Simulation summary

AgCuAl2S4 (I-42m), Vac(Cu) by r2SCAN with HSE06 band edges => acceptor ionization energy (0/−) 0.25 eV, (0/−) level's depth below the conduction band minimum 2.33 eV
ordered Mg0.25Cd0.75Te (Amm2), Cd(Te), 4d site at (0, 0.25, 0.88) by r2SCAN+rVV10 with HSE06 band edges (remark: further charges may be stable) => (2+/0) level relative to the valence band maximum 0.97 eV, (2+/0) level's depth below the conduction band minimum 0.94 eV, acceptor ionization energy (0/−) 1.77 eV, (0/−) level's depth below the conduction band minimum 0.15 eV
ordered BaSe0.5S0.5 (R-3m), S(i) by hybrid DFT (HSE06) (remark: further charges may be stable) => (2+/0) level relative to the valence band maximum 0.27 eV, (2+/0) level's depth below the conduction band minimum 2.63 eV, (0/2−) level relative to the valence band maximum 2.62 eV, (0/2−) level's depth below the conduction band minimum 0.28 eV
Bi2Ti4O11 (C2/c), Pb(Bi) by hybrid DFT (HSE06) => (+/−) level relative to the valence band maximum 0.86 eV, (+/−) level's depth below the conduction band minimum 2.74 eV